First-principles data

Within transition-state theory on HSE06-D3(BJ)//r2SCAN+rVV10, the reaction O-[C3H9Si]* + AlCl3 → O-AlCl2* + [C3H9Si]Cl at a full inhibitor layer of (dimethylamino)trimethylsilane (bound by SiMe3(NMe2) + H* → SiC3H9* + C2H7N; 2.8 per nm²) on amorphous SiO₂ surface with an OH density of 4.1 nm⁻² (at a gas pressure of 10 Pa, in a 1.45 nm² simulation cell) (remark: not checked against measurements; one patch of a glass that a learned potential made; the slab has a lower form; with estimated vibrations) is found to have a log10 of the net rate per site in s⁻¹, ignoring competing reactions (150 °C) of -5.2, a log10 of the net rate per site in s⁻¹, ignoring competing reactions (250 °C) of -4.3 and a log10 of the net rate per site in s⁻¹, ignoring competing reactions (350 °C) of -3.7. scission of surface-bound Mo(C₂H₄)F₅ into surface-bound MoF₅ and C₂H₄ on Mo(110) was studied in RPBE//rev-vdW-DF2 (remark: this method puts whole depositions too far uphill), where its reaction energy (each species adsorbed separately) equals -1.52 eV. the (11-20) 180° domain wall in wurtzite LiI (armchair IDB, ε11 = ε22 = -3% (3 = polar axis)) was studied in DFT-PBEsol (remark: not checked against measurements), where its wall energy equals 36.4 mJ/m², its barrier for the whole wall to move one step equals 41.4 mJ/m² and its change in polarization across the wall equals 49.8 μC/cm². Within DFT-r2SCAN, Rh on Sn's site in rutile SnO2 [P42/mnm] (charge -1, atom: Sn with 6 O at 2.04 to 2.09 Å, 3.2 Å from the defect) is found to have a Bader charge of Sn (ground state) of 2.56 e and a change in the Bader charge of Sn (from the perfect crystal) of -0.02 e. A chlorine interstitial defect in Al₃Zr [I4/mmm] (Al3Zr-type structure) was studied in RPBE (remark: not checked against measurements; a host atom left its site as it relaxed), where its formation energy relative to that of Cl's most stable site (extreme Al-rich limit, where a native defect costs no energy) equals 3.04 eV, its formation energy relative to that of Cl's most stable site (extreme Zr-rich limit, where a native defect costs no energy) equals 1.81 eV and its formation energy relative to that of Cl's most stable site (chemical potentials midway between their two extremes) equals 1.82 eV. Within DFT-r2SCAN, rhodium on a lattice site in C [Fd-3m] (minimum-energy configuration at every charge state) (remark: the spin is unsure) is found to have a relaxation volume (charge -1, Fermi level at the valence band top) of 13.1 Å³, a relaxation volume (charge -1, Fermi level at the conduction band bottom) of 12.2 Å³, a slope of the formation energy with tensile biaxial strain in the (001) plane (charge -1, Fermi level at the valence band top, minimum over orientations) of -792 meV/%, a slope of the formation energy with tensile biaxial strain in the (001) plane (charge -1, Fermi level at the valence band top, maximum over orientations) of -589 meV/%, a slope of the formation energy with tensile strain under uniaxial stress along [110] (charge -1, Fermi level at the valence band top, minimum over orientations) of -547 meV/% and a slope of the formation energy with tensile strain under uniaxial stress along [110] (charge -1, Fermi level at the valence band top, maximum over orientations) of -234 meV/%. the gas-phase DEA reaction AlBrI₂ + e⁻ → AlBrI⁻ + I was studied in CCSD(T)//ωB97X-D3(BJ) (remark: not checked against measurements), where its thermochemical threshold energy at 0 K equals 0.76 eV. Within HSE06-D3(BJ)//r2SCAN+rVV10, the reaction C2H5* → C2H4 + H* at a full inhibitor layer of iodoethane (bound by EtI → C2H5* + I*; 1.7 per nm²) on amorphous HfO2 with 6.7 OH per nm² (1.19 nm² cell) (remark: r2SCAN+rVV10 missed its lab check on layers' densities and losses; one patch of a glass that a learned potential made) is found to have an activation barrier of 2.23 eV, a reaction energy (to the adsorbed products) of 1.12 eV, a reaction energy (to the separated products) of 1.66 eV and a desorption energy of the gaseous product of 0.55 eV. The reaction O-H* + Hf(NMe2)4 → O-Hf(NMe2)3* + HNMe2 (Hf(NMe2)4 = tetrakis(dimethylamido)hafnium) at a full inhibitor layer of butylphosphonic acid (bound by BuPO3H2 + OH* → PC4H10O3* + H2O; 4.5 per nm²), less one molecule per cell, on hydroxylated monoclinic ZrO2(-111), with 4.5 bridging OH per nm² (1.33 nm² cell) was studied in rev-vdW-DF2//r2SCAN+rVV10 (remark: not checked against measurements; a higher saddle may lie on the way; an unconfirmed saddle; the reference layer relaxed to a lower form), where its transition-state energy (relative to the separated reactants) equals 1.07 eV, its activation barrier (from the adsorbed state) equals 1.85 eV and its shift of the transition-state energy by the inhibitor (inhibited less uninhibited surface, each at its best site) equals 2.95 eV. A surface Zn atom (bonded to 3 O, and to O of the adsorbate; 1.7 Å below the adsorbate-free surface's top heavy atom) beside intact adsorbed HCOOH on bare a-InGaZnO₄ (coverage 0.86 × 10¹⁴ cm⁻²) was studied in PBEsol ΔSCF on r2SCAN+rVV10 geometries (remark: its lab check passed, but had no case like this; one small patch, and a learned potential made the glass; its calibration, in a metal, may not carry over; at best metastable, as a reacted form is lower), where its core-level Zn 2p3/2 binding energy (from the vacuum level of the adsorbate-free surface, calibrated to one measured line) equals 1027.46 eV. single K atom on suspended single-layer 1H-NbS₂ with one V_S in the top face was studied in RPBE on rev-vdW-DF2 geometries (remark: the same calculation in r2SCAN+rVV10 missed its lab check; a site away from the opening is lower), where its binding energy (at its deepest site, against the free atom, positive if bound) equals 2.88 eV and its energy relative to an adatom on the pristine sheet (at its deepest site) equals 0.28 eV. Within HSE06 ΔSCF on r2SCAN+rVV10 geometries, a Cl atom (in Cl3Hf; bonded to Hf; one of 3 alike) of the adsorbed product of the step N-H* + HfCl4 → N-HfCl3* + HCl on (NH₂ + H)/Si(100)-(2×1) (one pair per dimer, all NH₂ on one side of the row) (coverage 0.85 × 10¹⁴ cm⁻²) (remark: not checked against measurements; the product may have lower forms) is found to have a core-level Cl 2p3/2 binding-energy shift (relative to Cl bonded to Hf in gaseous HfCl4) of -3.55 eV. Within HSE06-D3//r2SCAN+rVV10, CF₄ adsorbed on hydroxylated bixbyite Y₂O₃(111) with 3.1 × 10¹⁴ bridging OH per cm² (0.52 intact molecules per nm²) (remark: not checked against measurements) is found to have an adsorption energy (negative if bound) of -0.28 eV. Within ωB97M-V/C-PCM//B3LYP-D4 with no outer waters, the aqueous half-reaction [CrO3F2]²⁻ + H2O + 3 H⁺ + 3 e⁻ ⇌ [CrF2(OH)3(H2O)]²⁻ (remark: the same calculation in ωB97M-V/SMD missed its lab check) is found to have a standard reduction potential vs SHE of 1.35 V. Within LDA on r2SCAN+rVV10 geometries, a freestanding (001)-oriented Hf₀.₅Zr₀.₅O₂ thin film 6 cation layers thick, cut from the ferroelectric orthorhombic Pca2_1 phase (clean slab, c as the polar axis, Hf layers alternating with Zr layers, sides named by the initial, as-cut polarization) (remark: not checked against measurements) is found to have an energy of the crystal that it was cut from relative to the bulk monoclinic (P21/c) phase of 43.9 meV per cation. layered hexagonal (held flat) AlN with Ca on 4.17% of the cation sites and Si on 4.17% of the cation sites (stress-free, one quasi-random Al44Ca2Si2N48 cell) was studied in DFT-r2SCAN (remark: not checked against measurements), where its lattice constant a equals 3.314 Å and its lattice constant c equals 4.172 Å. Within RPBE//r2SCAN+rVV10, the reaction GaH(g) → GaH* (adsorption of a growth species) on H-covered AlN(0001)-2×2 with N adatoms (1.00 nm² cell) (remark: not checked against measurements; a bond of the slab itself opens) is found to have an adsorption energy (negative if bound) of -1.26 eV. An F atom (in F5Mo; bonded to Mo; 4.0 Å above the adsorbate-free surface's top heavy atom) of reacted MoF6 (split into F5H2MoN (with NH2 from the slab, with no bond to the surface) and F (on Si)) on β-Si3N4(0001) with 6.0 NH2 and 6.0 NH per nm² (coverage 0.67 per nm²) was studied in HSE06 ΔSCF on r2SCAN+rVV10 geometries (remark: not checked against measurements; other products may be lower; less sure, as electrons probably drifted into a level that the hole pulls down; a charge-transfer final state, so the main line may lie higher), where its core-level F 1s binding-energy shift (relative to F bonded to Mo in gaseous MoF6) equals -4.72 eV. Within rev-vdW-DF2, pseudomorphic Ru on clean cubic TaN(100) (remark: the same calculation in r2SCAN+rVV10 missed its lab check on wetting; depends on the slab's thickness, as the crystal is unstable; a layer relaxed to another structure in this method; includes a change of the substrate itself; a form with a torn or sheared substrate is lower; a soft, vacancy-free slab, unlike the real crystal; the slab's layers can slide, which moves energies by 0.2 eV) is found to have an energy per atom to add monolayer 2 from the unstrained bulk metal of 0.67 eV. Within ωB97M-V/SMD//B3LYP-D4 with no outer waters, [RuF(OH)₃(H₂O)₂] in aqueous solution (octahedral structure, 2S + 1 = 3) is found to have a HOMO energy of -9.724 eV, a LUMO energy (may be a diffuse state) of -0.891 eV, a continuum solvation energy of -178.9 kJ/mol and a dipole moment of 10.07 D. Within r2SCAN+rVV10, ethanol adsorbed on clean Ti(0001) (0.84 intact molecules per nm²) (remark: this method missed its lab check; the slab's magnetism is unchecked; the slab's magnetism is probably much exaggerated; at best metastable, as a reacted form is lower in r2SCAN+rVV10) is found to have an adsorption energy (negative if bound) of -0.92 eV. Within r2SCAN+rVV10//rev-vdW-DF2, the reaction SiCl4* → SiCl3* + Cl* on Si-terminated TiSi(210) (axes b < c < a) (remark: not checked against measurements) is found to have a reaction energy (each species adsorbed separately) of -1.56 eV. Within r2SCAN+rVV10, the etch reaction AlF3(s) + C2H6(g) → AlF2(C2H5)(g) + HF(g) of AlF₃ in its bulk form [R-3c] is found to have an overall reaction energy per atom removed of 5.30 eV. the reaction CH3C(O)2CHC(CH)O* → CH3C(O)2CC(CH)O* + H* on Ru(10-15) was studied in RPBE//rev-vdW-DF2 (remark: not checked against measurements), where its reaction energy (each species adsorbed separately) equals -0.14 eV. Within PBEsol ΔSCF on HSE06 geometries, an O atom (bonded to 1 Si at 1.60 Å and 1 Zr at 2.06 Å with an angle of 103°; 2.6 Å from the defect's centre; 0.9 Å into the amorphous SiO2 from the interface) at interstitial H (charge -1; 1.1 Å into the orthorhombic Hf0.5Zr0.5O2 from the interface) in a stack of orthorhombic Hf₀.₅Zr₀.₅O₂(100)/amorphous SiO₂ stack (remark: atoms' shifts narrowly missed their lab check; one small model of the interface; the alloy is an ordered stand-in; includes this model's interface dipole) is found to have a core-level O 1s binding-energy shift (relative to the mean line inside the orthorhombic Hf0.5Zr0.5O2 without the defect) of -0.59 eV, an initial-state part of the O 1s shift (relative to the mean line inside the orthorhombic Hf0.5Zr0.5O2 without the defect) of -1.21 eV and a final-state (screening) part of the O 1s shift (relative to the mean line inside the orthorhombic Hf0.5Zr0.5O2 without the defect) of 0.62 eV. Within r2SCAN+rVV10//rev-vdW-DF2, the reaction CH2OH* → HCHO* + H* on Mo/Si-terminated tetragonal MoSi2(110) (remark: not checked against measurements) is found to have a reaction energy (each species adsorbed separately) of -0.96 eV. Within DFT-PBEsol, perovskite CaTiO₃ with 2 N substituting for O and 1 O vacancy per 8 formula units (lowest-energy configuration found, zero stress, space group P1, pseudocubic axes a ≤ b ≤ c, single-domain response at 0 K and constant strain) (remark: the same calculation in r2SCAN+rVV10 missed its lab check; seems to include a switch that may be irreversible; the cell is polar, so this may be a frozen ferroelectric's response; r2SCAN+rVV10 overestimates undoped CaTiO3's permittivity) is found to have a permittivity between fields of ±1 MV/cm (along c) of 147, a polarization induced by 1 MV/cm (along c, in the stiffer sense) of 8.20 μC/cm², an energy density stored at 1 MV/cm (along c, in the stiffer sense) of 3.55 J/cm³, a polarization induced by 1 MV/cm (along c, in the softer sense) of 17.60 μC/cm² and an energy density stored at 1 MV/cm (along c, in the softer sense) of 4.77 J/cm³. Within PBEsol ΔSCF on r2SCAN+rVV10 geometries, an N atom (bonded to 2 C and Si, and to Ti of the surface; one of 2 alike) of intact adsorbed SiH(NMe2)3 on clean TiN(100) slab (coverage 0.86 × 10¹⁴ cm⁻²) (remark: not checked against measurements; the hole is probably overscreened in this small cell) is found to have a core-level N 1s binding-energy shift (relative to N bonded to 2 C and Si in gaseous SiH(NMe2)3, after adding the adsorbate-free surface's work function) of -1.46 eV. an adlayer of CHC on the Si-terminated (011) surface of MnP-type RhSi (lattice parameters b < a < c) (lateral cell area: 1.58 nm²) was studied in RPBE//rev-vdW-DF2 (remark: not checked against measurements; the surface itself rearranges), where its mean formation energy per adsorbate (6.3 per nm², against CH4(g) and H2(g)) equals 4.31 eV and its mean formation energy per adsorbate (10.7 per nm², against CH4(g) and H2(g)) equals 4.66 eV. Within r2SCAN+rVV10, the reaction Ru(tmm)(CO)3 → Ru(tmm)(CO)2* + CO (Ru(tmm)(CO)3 = tricarbonyl(trimethylenemethane)ruthenium) at a full inhibitor layer of aniline (bound by aniline + OH* → C6H6N* + H2O; 2.7 per nm²), less one molecule per cell, on amorphous TiO₂ surface with an OH density of 4.1 nm⁻² (slab cell with a surface area of 1.46 nm²) (remark: an unconfirmed saddle; one patch of a glass that a learned potential made) is found to have a reacting Ru-O distance at the transition state of 2.61 Å and a reacting Ru-C distance at the transition state of 2.64 Å. C₂H₄NO₂⁻ in water (singlet, protonated at amide N; ligand, in any protonation state: acetohydroxamate) was studied in B3LYP-D4/C-PCM with 12 explicit outer waters, where its mean number of hydrogen bonds donated to the outer waters equals 0.7 and its mean number of hydrogen bonds accepted from the outer waters equals 5.7. the reaction Ta((CH3)3CN)(NH3)* → Ta((CH3)3CNH)(NH2)* on N-terminated ε-TaN(10-11) was studied in harmonic transition-state theory on RPBE//rev-vdW-DF2 (remark: a much lower path may exist), where its log10 of the forward rate constant in s⁻¹ (200 °C) equals 6.3, its log10 of the forward rate constant in s⁻¹ (300 °C) equals 7.4, its log10 of the forward rate constant in s⁻¹ (400 °C) equals 8.2 and its log10 of the backward rate constant in s⁻¹ (300 °C) equals 3.2.